We ran r2SCAN+rVV10//rev-vdW-DF2 on TaH₂* → TaH* + H* on the Si-terminated TaSi₂(101̄2) surface (remark: this method puts whole depositions too far uphill; the surface itself rearranges) and found that its reaction energy (each species adsorbed separately) is 0.18 eV.
When CH₃CH* → CH₂CH* + H* on W(110) is calculated with r2SCAN+rVV10//rev-vdW-DF2 (remark: not checked against measurements), the reaction energy (each species adsorbed separately) is -0.95 eV.
When cyclo[CCHCHCHCH]* → cyclo[CCCHCHCH]* + H* on the Al-terminated (110) surface of Al₃Ta is calculated with RPBE//rev-vdW-DF2 (remark: not checked against measurements), the reaction energy (each species adsorbed separately) is 0.86 eV.
When the Ir(CH₂CHCH₂)(CO)₃* fragmentation step giving Ir(CO)₃* + CH₂CHCH₂* on an Ir(211) slab is calculated with r2SCAN+rVV10//rev-vdW-DF2 (remark: this method puts whole depositions too far uphill), the reaction energy (each species adsorbed separately) is -2.55 eV.